First-principles data

tetragonal Ru₂Co₂Cu [I4mm]
functional: PBEsol+DMFT
calculated band gap: 0.00 eV

antifluorite Mg2Ge [Fm-3m], +1% uniaxial strain along [001]
functional: MN12-SX
calculated band gap: 0.68 eV
measured: unstrained Mg2Ge (Fm-3m): band gap 0.57 eV (0 K, indirect)